Calculated properties

formula & case & functional & remark & result \\
\hline
α-cristobalite SiO2(101) with 4.9 single silanols per nm² & band of the Si-O stretch of OH bonded to Si (mixed with the motion of the slab's own bonds; the lower in wavenumber of 2 such; one mode per cell) at the reacting site before the step O-HfCl3* + MeNH2 → O-HfCl2(NHMe)* + HCl (earlier: HfCl4 binds at O-H and loses Cl as HCl), 1.6 nm² cell & r2SCAN+rVV10 & such values missed their lab check in r2SCAN+rVV10 & harmonic wavenumber 930 cm⁻¹; harmonic wavenumber with deuterium substituted for hydrogen 908 cm⁻¹ \\
otherwise H-saturated Si(110) surface & band of the symmetric stretch of H bonded to B and Ge (one mode per cell) at the reacting site after the step B2H6(g) → BH3* + BH3(g) (at two bonded surface atoms (bare Ge and bare Ge)), cell area 1.3 nm² & r2SCAN+rVV10 & the product may have lower forms & harmonic wavenumber 1562 cm⁻¹; harmonic wavenumber with deuterium substituted for hydrogen 1129 cm⁻¹ \\
aminated monoclinic HfO2(001) covered with bridging NH2 (3.8 per nm²) and bridging OH (3.8 per nm²) & band of the rock of NH2 bonded to two Hf (3 modes per cell) at the reacting site before the step N-H* + HfCl4 → N-HfCl3* + HCl, cell area 1.1 nm² & r2SCAN+rVV10 & such values missed their lab check in r2SCAN+rVV10 & intensity-weighted mean harmonic frequency 582 cm⁻¹; harmonic wavenumber with deuterium substituted for hydrogen 462 cm⁻¹ \\
surface-hydroxylated α-Al2O3(0001) with bridge-bonded OH at an areal density of 15.3 nm⁻² & band of the umbrella of CH3 bonded to C (one mode per cell) at the reacting site after the step O-H* + Si(nPr)Cl3 → O-Si(nPr)Cl2* + HCl, cell area 1.4 nm² & r2SCAN+rVV10 & such values missed their lab check in r2SCAN+rVV10; the product may have lower forms & harmonic wavenumber 1392 cm⁻¹ \\
Ru(0001) (clean) & band of the antisymmetric C-H stretch of CH3 bonded to Ru and Si (2 modes per cell) at the reacting site before the step SiMe3* → SiMe2* + Me* (earlier: SiMe3(NMe2) dissociates at its bond to NMe2), cell area 1.0 nm² & r2SCAN+rVV10 & such values missed their lab check in r2SCAN+rVV10 & intensity-weighted mean harmonic frequency 3100 cm⁻¹; Morse-estimated fundamental ν01 2939 cm⁻¹; harmonic wavenumber with deuterium substituted for hydrogen 2298 cm⁻¹ \\
(0001)-oriented β-Si3N4 with 6.0 NH2 and 6.0 NH surface species per nm² & band of the bend of NH bonded to Hf and Si (one mode per cell) at the reacting site before the step N-Hf(NH2)(NEtMe)2* + NH3 → N-Hf(NH2)2(NEtMe)* + HNEtMe (earlier: Hf(NEtMe)4 binds at N-H and loses NEtMe as HNEtMe, then NH3 replaces the grafted group's NEtMe with NH2, releasing HNEtMe), cell area 1.5 nm² & DFT-PBEsol & such values missed their lab check in r2SCAN+rVV10 & harmonic wavenumber 939 cm⁻¹ \\